Computed values

Task: estimate the HSE06 on r2SCAN geometries result for an O atom (bonded to 3 Ga; 3.52 Å from the defect) at interstitial H (charge -1; as a hydroxyl; nearest metals Ga at 2.3 Å, Ga at 2.8 Å, Ga at 2.8 Å, Ga at 2.8 Å and Ga at 3.2 Å) in amorphous indium-gallium oxide (1:5 In:Ga) (remark: such values missed their lab check; a learned potential made the glass; the structure isn't a minimum in HSE06; metals trap two of the electrons, and in HSE06 such forms are almost never as stable as charge +1).
Answer: ¹⁷O quadrupolar coupling constant C_Q 5.74 MHz

Q: What does HSE give for Hf on Zr's site next to Y on Zr's site in monoclinic ZrO2 in P21/c (charge +1, spin 1, about C1 symmetry)?
A: The total net spin on hafnium atoms is 0.00 electrons, the total net spin on oxygen atoms is 2.07 electrons, the total net spin on yttrium atoms is -0.01 electrons and the total net spin on zirconium atoms is -0.07 electrons.

Task: estimate the DD-r2SCAN result for N(O) in hafnium oxide in Pca21, orthorhombic (oxygen site having 3 hafnium neighbours, mean distance 2.10 Å, excess of spin-up over spin-down worth 1 μB at charge +2 and 0 μB at charge +1, charge +1 relaxed to a metastable form) (remark: such values missed their lab check).
Answer: emission linewidth at 0 K for electron capture by the +2 charge state 0.55 eV and emission linewidth at 0 K for hole capture by the +1 charge state 0.55 eV

Q: What does HSE06 ΔSCF on r2SCAN geometries give for an In atom (neighbours O at 2.14, 2.15, 2.20, 2.20 and 2.31 Å; H at 1.89 Å; nearest metal Zn at 3.05 Å; 1.89 Å from the defect) at interstitial H (charge -1; as H on metal; nearest metals In at 1.9 Å, In at 2.2 Å, Ga at 2.8 Å, Zn at 2.9 Å and In at 2.9 Å) in In-Ga-Zn oxide (amorphous, 3:1:1 metal atomic ratio) (remark: not checked against measurements; a learned potential made the glass; usually not the lowest form at this charge; without the cell's charged background, about 0.2 eV higher per unit of positive charge)?
A: The In 3d core-level binding energy shift relative to the In average in the defect-free film is -0.47 eV.

Q: What does RPBE-D3//r2SCAN+rVV10 give for MoF6 adsorbed on bare hexagonal La2O3(0001) (coverage 0.83 per nm², intact) (remark: not checked against measurements; partly dissociated, with a bond stretched by over 18%; at best metastable, as a reacted form is lower in r2SCAN+rVV10; a bond of the surface opens)?
A: The adsorption energy (negative if bound) is -2.19 eV.

Q: What does rev-vdW-DF2 give for the reaction OC(O)CHC(O)O* + O* → OC(O)CC(O)O* + OH* on Pt(111)?
A: The C-H bond length in the transition state (breaking bond) is 1.42 angstrom, the H-O separation at the saddle point for the nascent bond is 1.21 angstrom, the TS imaginary mode frequency with a frozen slab (absolute value) is 1449 cm⁻¹, the net adsorbate charge at the transition state from Bader analysis is -1.49 e and the zero-point energy contribution to the forward activation barrier is -0.17 eV.

Task: estimate the DD-PBE0 on r2SCAN+rVV10 geometries result for rock-salt MgO with 1 Al for Mg and 1 Li for Mg in 16 formula units (lowest arrangement found, stress-free, space group I4/mmm) (remark: not checked against measurements).
Answer: calculated band-gap energy 8.3 eV

Task: estimate the HSE06 on r2SCAN geometries result for an O atom (bonded to 1 In, 1 Ga and 2 Zn; 3.27 Å from the defect) at an O vacancy holding one H (charge +1; as H on metal; the missing O was bonded to 1 In, 1 Ga and 2 Zn; nearest metals Zn at 1.8 Å, Zn at 1.9 Å, In at 2.2 Å, Ga at 2.3 Å and Zn at 3.4 Å) in In-Ga-Zn oxide (amorphous, 2:1:3 metal atomic ratio) (remark: such values missed their lab check; a learned potential made the glass).
Answer: ¹⁷O quadrupolar coupling constant C_Q 2.47 MHz

Task: estimate the RPBE on r2SCAN+rVV10 geometries result for Cd adatom on a free-standing 1H-MoTe2 monolayer containing a single top-layer Te vacancy (remark: not checked against measurements; assumes that the spin changes freely).
Answer: penetration barrier from above, relative to the landing site 3.16 eV and penetration barrier from below, relative to the landing site 2.79 eV

Task: estimate the ωB97M-V/C-PCM//B3LYP-D4 result for the rupture of the Si–N linkage of Si(NH2)(OH)2–N(SiH3)2 (a molecular model of silicon nitride) by H3PO4 and H3O⁺ acting together in water (reactants plus 3 explicit H2O, preformed etchant complex conc. 1 M, associative mechanism) (remark: this method missed its lab check).
Answer: free energy of the pre-reaction complex with respect to the isolated reactants at 25 °C -12.8 kJ mol⁻¹, Gibbs free energy of the first transition state (Si-O bond formation) relative to the separated reactants at 25 °C 3.3 kJ mol⁻¹, Gibbs free energy of the first intermediate (adduct) relative to the separated reactants at 25 °C -24.8 kJ mol⁻¹, ΔG(separated reactants → TS2) at 25 °C with 2 H transfers in TS2 31.9 kJ mol⁻¹, ΔG(IM2) relative to isolated reactants (adduct, T = 25 °C) -23.2 kJ mol⁻¹ and TS3 free energy vs. free reactants (Si-N bond rupture, 25 °C) -12.9 kJ mol⁻¹

Q: What does PBEsol (partly with r2SCAN force constants) + T-matrix and Boltzmann transport give for Cr(Al) in wurtzite aluminum nitride (q = -1, S = 4/2, n_def = 1×10²⁰ cm⁻³, without phonon–carrier scattering, orientational average) (remark: the same calculation in r2SCAN missed its lab check on dopants that give free carriers; leaves out scattering by the defect's spin or reorientation; sensitive to a small gap between the defect's levels)?
A: The lattice thermal conductivity at room temperature with defect scattering from the mass difference only is 221 W m-1 K-1.

Q: What does RPBE//rev-vdW-DF2 give for HCOO adsorbate on Ru(10-15) predosed with 1.2 dmpd per square nanometre (1.69 nm² cell, dmpd: 2,4-dimethylpentadienyl) (remark: the same calculation in rev-vdW-DF2 missed its lab check on clean surfaces; the clean surface's cell may differ in width)?
A: The change in adsorption energy relative to the clean surface (positive = weaker binding) is 0.08 eV.

Q: What does ωB97M-V/SMD//B3LYP-D4 with no outer waters give for the complexation reaction [Hf(OH)4(H2O)2] + C8H6O4 ⇌ [Hf(C8H4O4)(OH)2(H2O)3] + H2O in aqueous medium (ligand, in any protonation state: phthalate) (remark: not checked against measurements, and ωB97M-V/SMD's mean absolute error on binding constants is 9.3 log units)?
A: The logarithm of the equilibrium constant (log_10 K) at 25 °C is 7.8 and the standard molar Gibbs energy of reaction at 25 °C is -44.5 kJ mol⁻¹.

Task: estimate the GGA-PBEsol result for the band of the Ir-Si stretch of Si bonded to Ir and three Si (mixed with the motion of the slab's own bonds; one mode per cell) at the reacting site after the step Si-H* + Ir(acac)3 → Si-Ir(acac)2* + Hacac on Si(100)-(2×1) with the dangling bond of each dimer atom saturated by H (slab model with a cell area of 1.2 nm²) (remark: not checked against measurements; the product may have lower forms; less sure, as it couples to atoms that were held).
Answer: infrared band strength per cell for out-of-plane polarisation 19 km/mol

Task: estimate the LDA result for perovskite BaTiO3:Na,Nb (4 Na_Ba + 4 Nb_Ti per 8 f.u.) (single SQS, fully relaxed, space group Cc, pseudocubic a ≤ b ≤ c) (remark: not checked against measurements; includes local shifts around the defects).
Answer: site-averaged Ti polar displacement δa 0.090 angstrom, b component of the average Ti polar displacement 0.103 angstrom and polar displacement parallel to c averaged over titanium sites 0.103 angstrom

Q: What does DD-PBE0 on HSE06 geometries give for Cd(Si) in zinc-blende Si0.5Ge0.5 (an ordered alloy, charge 0, spin 1, about C3v symmetry, nucleus: Si with 4 Ge at 2.36 to 2.41 Å, 2.36 Å from the atom with the most spin, mean of 3 alike) (remark: the ground state is unsure; probably depends on the cell's size)?
A: The local spin population from Voronoi analysis is 0.013 electrons.